Compound & Symmetry & Case & Theory & Remark & Result \\
\hline
gas-phase dissociative ionization e⁻ + Zr(NMe2)3(O2CH) → Zr(NMe2)3⁺ + O2CH + 2 e⁻ & - & - & ωB97M-V//ωB97X-D3(BJ) & not checked against measurements & Eth (thermochemical, 0 K) 10.95 eV \\
otherwise clean InN(11-20) & - & reaction H2O(g) + CH3* → OH* + CH4(g) (exchange with a surface group; the molecule's H atom bonds to the surface group's C atom, and the rest of the molecule stays on the surface) at a surface In atom, a neighbouring N bears H, 1.40 nm² cell & transition-state theory on RPBE//r²SCAN+rVV10 & not checked against measurements & common logarithm of the barrier-crossing frequency per free site, in s⁻¹, from the gas at 1 Torr and 400 °C -2.3; common logarithm of the barrier-crossing frequency per free site, in s⁻¹, from the gas at 1 Torr and 550 °C -1.6; common logarithm of the barrier-crossing frequency per free site, in s⁻¹, from the gas at 1 Torr and 700 °C -1.1; log10[k(400 °C)/s⁻¹], starting from the adsorbed state 3.6; log10[k(550 °C)/s⁻¹], starting from the adsorbed state 5.2; log10[k(700 °C)/s⁻¹], starting from the adsorbed state 6.3 \\
hydrogen-terminated Si₀.₅Ge₀.₅(100) (2×1 reconstruction, one hydrogen atom at each end of every dimer) & - & band of the rock of CH3 bonded to C (mixed with the rock of CH2 bonded to C and N; one mode per cell) at the reacting site after the step Si-H* + Hf(NEtMe)4 → Si-Hf(NEtMe)3* + HNEtMe, computational cell 1.2 nm² in area & r²SCAN+rVV10 & not checked against measurements; one random arrangement of the alloy; the product may have lower forms & infrared band strength per cell for out-of-plane polarisation 0.2 km/mol \\
clean Ru(0001) surface & - & surface Ru atom (bonded to H and 9 Ru; level with the adsorbate-free surface's top heavy atom) beside intact adsorbed W(NtBu)2(NMe2)2, coverage = 0.63/nm2 & PBEsol ΔSCF on r²SCAN+rVV10 geometries & its lab check passed, but had no case like this; partly dissociated, with a bond stretched by over 18%; at best metastable, as a reacted form is lower & Ru 3d5/2 binding energy (referenced to the Fermi level, calibrated to one measured line) 279.67 eV; Ru 3d5/2 relative binding energy (substrate line set to zero) -0.32 eV \\
a-SiOₓ (x = 1.75, Si₄₀O₇₀ model) & - & one He atom, at one cell's bottleneck, in a ring of 10 Si and 9 O atoms, centred 2.19 Å from the nearest atom of the undisturbed glass, closest contact He to O 2.36 Å & rev-vdW-DF2 on r²SCAN+rVV10 geometries & not checked against measurements; the glass is a bond-switching model & energy barrier for permeation from the gas phase to the highest saddle point on the most favourable path through the glass 0.32 eV; bottleneck energy of the easiest diffusion path through the glass, relative to the most stable site 0.37 eV \\
hydroxylated (101) face of α-cristobalite SiO₂ with 4.9 OH nm⁻² present as single silanols & - & band of the Si-O stretch of OH bonded to Ru and Si (one mode per cell) at the reacting site after the step O-H* + Ru(EtCp)(dmpd) → O-Ru(dmpd)* + EtCpH (dmpd = 2,4-dimethylpentadienyl), computational cell 1.6 nm² in area & rev-vdW-DF2 & not checked against measurements; the product may have lower forms & infrared band strength per cell for out-of-plane polarisation 35 km/mol \\
SiBr₂CH₃* → CH₃* + SiBr₂* step on the Si-terminated ZrSi₂(021) slab (bulk axes ordered c < a < b) & - & - & rev-vdW-DF2 & - & dTS(C-Si), breaking bond 2.13 Å; rigid-slab imaginary frequency at the first-order saddle point, given as a positive number 179 cm⁻¹; q_Bader(ads) at the TS -0.64 e; ZPVE correction to the forward barrier height -0.07 eV \\
aqueous HF-mediated cleavage of Si-O in SiF₃-OAl(OH)₃⁻, a cluster mimicking Al silicate & - & 3 additional explicit H₂O, etchant at 1 mol L⁻¹, associative reaction path & ωB97M-V/C-PCM//B3LYP-D4 & this method missed its lab check; the change with temperature is unreliable; the metal has fewer neighbors than in many solids, so may react far more easily than its film; the metal may hold too few waters; forms with a further bridge, which can be much lower, were left out & log10 of the pseudo-first-order Eyring rate constant per bond in s⁻¹ at 80 °C and 1 mol/L etchant 8.0 \\
amorphous In-Ga-Zn oxide (In:Ga:Zn = 3:2:1) & - & In atom (bonded to 6 O; 2.47 Å from the defect) at an O vacancy with one H 6.8 Å away (charge +1; as H on metal; the missing O was bonded to 2 In, 1 Ga and 1 Zn; the metals nearest to the vacant site are Zn at 1.9 Å, In at 1.9 Å, Ga at 2.3 Å, In at 2.5 Å and In at 3.4 Å) & r2SCAN & not checked against measurements; a learned potential made the glass; includes a lasting rearrangement of the glass; without the cell's charged background, about 0.2 eV higher per unit of positive charge; with the core hole its sign may differ & In 1s BE shift (initial state only) vs. mean In BE of the defect-free film 0.58 eV; defect-induced initial-state shift in the In 1s binding energy of the same atom 0.60 eV \\
ninth intermediate in the aqueous cleavage of the Si-N bond of Si(NH2)3-N(SiH3)2 (a cluster model of silicon nitride) by HF with H3PO4 & - & 3 further explicit waters, etchant at 1 mol/L, its parts already together, associative path; at this point: adduct & B3LYP-D4/C-PCM & - & internuclear distance of the scissile Si–N bond to the leaving group 2.000 Å \\
H–Ge(100)(2×1) with one Ge–H bond per dimer atom & - & Si atom (in C4H13N2Si; bonded to H and 2 N, and to Ge of the surface) of the adsorbed product of the step Ge-H* + SiH(NMe2)3 → Ge-SiH(NMe2)2* + HNMe2, coverage = 0.78/nm2 & HSE06 ΔSCF on r²SCAN+rVV10 geometries & its lab check passed, but had no case like this; the product may have lower forms & Si 2p3/2 core ionization energy (relative to the vacuum level of the surface with no adsorbate, calibrated using one experimental peak) 105.01 eV \\
monoclinic ZrO2 & P21/c & Nb on Zr's site, charge 0, spin 1/2, about C1 symmetry, nucleus: O with 1 Nb at 2.13 Å and 3 Zr at 2.16 to 2.27 Å, 2.13 Å from the atom with the most spin & DD-PBE0 on HSE06 geometries & the sign means little, as η is near 1 & electric quadrupole interaction constant eQV_zz/h of O-17 1.14 MHz \\
bare amorphous InGaZnO4 & - & N atom (in C4H12HfN2; bonded to 2 C and Hf, and to Zn of the surface) of the adsorbed product of the step Hf(NMe2)3* → Hf(NMe2)2* + NMe2* (earlier: Hf(NMe2)4 dissociates at its bond to NMe2), coverage 0.86 per nm² & r²SCAN ΔSCF on r²SCAN+rVV10 geometries & its lab check passed, but had no case like this; one small patch, and a learned potential made the glass; the product may have lower forms & N 1s core ionization energy (relative to the vacuum level of the surface with no adsorbate, calibrated using one experimental peak) 404.03 eV \\
aqueous conversion of [Ti(C2O4)2(OH)(H2O)]⁻ (distorted octahedral, singlet, ligand bound by 4 carboxyl O) to [Ti(C2O4)2(OH)(H2O)2]⁻ (pentagonal bipyramidal, singlet, ligand bound by 4 carboxyl O) & - & balanced by liquid water; ligand, in any protonation state: oxalate & PBE0-D3(BJ)/SMD//B3LYP-D4 with no outer waters & not checked against measurements & ΔG⦵ at 25 °C 28.4 kJ/mol \\
hexagonal YAl₃ & #194 & antisite disorder, long-range order parameter S = 0.00, with 1 fully ordered and 0 fully disordered, static lattice, directionally averaged & PBEsol + Kubo-Greenwood & not checked against measurements; the lattice partly rebuilt itself on relaxing; a cell changed shape, which a film might not allow & residual resistivity ρ0 123 μΩ cm \\
Al(N(CH₃)₂)Br* ⟶ Al(N(CH₃)₂)* + Br* over the Al termination of D023-type ZrAl₃(110) & - & - & r²SCAN+rVV10//rev-vdW-DF2 & this method puts whole depositions too far uphill & reaction energy with each species adsorbed separately 0.37 eV \\